crystal; space group; case; functional; result
Ag₂SiTeO₆; R3; -; LDA; "lattice constant a 4.967 Å; c-axis lattice parameter 16.59 Å"
ordered CdSe₀.₇₅Te₀.₂₅; Cm; As_Se center (site 2 of 3), site fraction 1/12; PBEsol; "lattice constant a 16.20 Å; unit cell dimension b 4.356 Å; c-axis lattice parameter 7.569 Å; average nearest-neighbor distance at the 4-coordinate dopant site 2.584 Å; relative change in mean atomic volume -0.257 %"
3R-MoSe2; R3m; As substituting for Se (site 1 of 2), under -0.75% of biaxial strain in the (0001) plane, 1 in 24; PBE+D3(BJ); "lattice constant a 3.259 Å; c-axis lattice parameter 18.72 Å; average nearest-neighbor distance at the 3-coordinate dopant site 2.535 Å; relative change in mean atomic volume -1.851 %"
TiHf₂C₃; P2/m; Sc_Hf center (site 2 of 3), doped with 25% scandium; PBEsol; "lattice constant a 5.524 Å; unit cell dimension b 3.190 Å; c-axis lattice parameter 7.829 Å; average nearest-neighbor distance at the 6-coordinate dopant site 2.324 Å; relative change in mean atomic volume -0.066 %"
Zr₄CN; Cmmm; -; PBEsol; "lattice constant a 7.632 Å; unit cell dimension b 7.656 Å; c-axis lattice parameter 3.320 Å; density 6.691 g/cm^3; mean nearest-neighbour distance 2.264 Å; shortest interatomic distance 2.260 Å"
SnGe4STe4; Cm; -; r²SCAN+rVV10; "lattice constant a 7.193 Å; unit cell dimension b 4.159 Å; c-axis lattice parameter 18.04 Å"
ordered AlAs₀.₅P₀.₅; P-4m2; Cd_Al center, site fraction 1/16; PBE; "lattice constant a 3.988 Å; c-axis lattice parameter 5.642 Å; average nearest-neighbor distance at the 4-coordinate dopant site 2.587 Å; relative change in mean atomic volume 1.287 %"
ordered Al₀.₇₅In₀.₂₅Sb; P-43m; Ge_Sb center, doped with 6.25% germanium; r2SCAN; "lattice constant a 6.242 Å; average nearest-neighbor distance at the 4-coordinate dopant site 2.520 Å; relative change in mean atomic volume -1.412 %"